First-principles data

Calculations on the (001) surface plane of Sc<sub>2</sub>Mo<sub>2</sub>C<sub>3</sub> [C2/m] (thickness t = 15.5 Å) with DFT-r2SCAN yield a work function φ of 3.97 eV.
With r2SCAN+SOC, we obtain for the (100) surface plane of Zn<sub>2</sub>Ga<sub>2</sub>Al<sub>3</sub> [C2/m] (thickness t = 17.1 Å) a work function φ of 4.27 eV.